calcium chloride (P4_2/nmc) by DFT (r2SCAN) → electronic permittivity by r2SCAN 2.96
MgNi2H3 (I4/mmm) by DFT (PBE) → shear modulus 37 GPa, Young's modulus 101 GPa
diiron arsenide (Pbcm) by DFT (r2SCAN) → net magnetic moment 0.0 μB/atom
Pd8As (Cmmm) by DFT (PBE) → net magnetic moment 0.0 μB/atom
Ti6Ag2Zn (I4/mmm), NSP calculation by DFT (r2SCAN) → formation energy -0.1 eV/atom
HfNb3Ge (I4/mmm) by DFT (r2SCAN) → volume 18 Å³/atom
Nd3Pt3Sb4 (I-43d) by r2SCAN+rVV10 → shear modulus 21 GPa, Young's modulus 59 GPa
lithium tetrahydroborate (P4_2/nmc) by r2SCAN+rVV10 → density 0.81 g/cm³, energy above competing phases 27 meV/atom, cohesive energy 3.22 eV/atom; vs lab value: LiBH4 (Pnma): density = 0.666 g/cm³
HoPt2Si2 (I4/mmm) by DFT (r2SCAN) → density 11.97 g/cm³, energy above competing phases 68 meV/atom, states at Fermi level 0.53 per eV per atom
LuBi(BO3)2 (P2_1) by r2SCAN with spin-orbit coupling → spin splitting at the valence edge in r2SCAN 20 meV, spin splitting at the conduction edge in r2SCAN 348 meV, valley splitting of the valence edge in r2SCAN 20 meV
LiGdSiS4 (I-4) by DFT (r2SCAN) → volume 21 Å³/atom
TlCuF3 (I4/mcm) by DFT (r2SCAN) → spin polarisation of a current along its best direction 0.0 %, largest altermagnetic splitting 0.00 eV, mean altermagnetic splitting 0.000 eV, lead of the best altermagnetic order over the best other -18.0 meV per magnetic atom